Calculated properties

r2SCAN meta-GGA predicts that monoclinic Co-Al compound Co3Al4 [C2/m, No. 12] has a lattice constant a of 6.924 Å, a lattice constant b of 3.998 Å, a lattice constant c of 6.799 Å, a density of 5.341 g/cm³, a mean distance to the nearest neighbour of 2.407 Å and a mean distance from Co to its 11 nearest neighbours of 2.533 Å.
HSE06 hybrid DFT predicts that monoclinic Al3 As1 B2 P4 [Cm, No. 8] has a lattice constant a of 12.18 Å, a lattice constant b of 3.574 Å, a lattice constant c of 8.906 Å, a density of 2.954 g/cm³, a mean distance to the nearest neighbour of 2.111 Å and a β of the conventional cell of 119.1 °.
r2SCAN meta-GGA predicts that monoclinic As3 Be2 P1 Sn2 [C2, No. 5] has a lattice constant a of 12.47 Å, a lattice constant b of 5.563 Å and a lattice constant c of 5.560 Å.
r2SCAN meta-GGA predicts that carbon substituting for nitrogen (next to 6 Mo) in hexagonal titanium molybdenum nitride TiMo3N4 [P63/mmc, No. 194] (12.5% C substitution) has a lattice constant a of 5.725 Å, a lattice constant c of 5.608 Å, a mean distance from the doped site to its 6 nearest neighbours of 2.149 Å and a change in volume per atom of 0.704 %.
HSE06 hybrid DFT predicts that selenium substituting for sulfur in orthorhombic Ag1 C1 N1 S1 [Pnnm, No. 58] (1-in-16 replacement) has a lattice constant a of 7.218 Å, a lattice constant b of 11.49 Å, a lattice constant c of 4.284 Å, a mean distance from the doped site to its nearest neighbour of 1.815 Å and a change in volume per atom of 0.771 %.
r2SCAN+D3(BJ) predicts that trigonal Hf3 S5 Te1 [P3m1, No. 156] has a lattice constant a of 3.677 Å and a lattice constant c of 18.17 Å.
r2SCAN meta-GGA predicts that aluminum substituting for magnesium in tetragonal Ca-Mg-Ga compound CaMgGa2 [P4/mmm, No. 123] (1-in-8 replacement) has a lattice constant a of 3.462 Å, a lattice constant c of 6.976 Å, a mean distance from the doped site to its 8 nearest neighbours of 2.757 Å and a change in volume per atom of -0.520 %.
GGA-PBEsol predicts that tetragonal magnesium lanthanum silicide MgLa2Si2 [P4/mbm, No. 127] has a lattice constant a of 7.436 Å and a lattice constant c of 4.431 Å.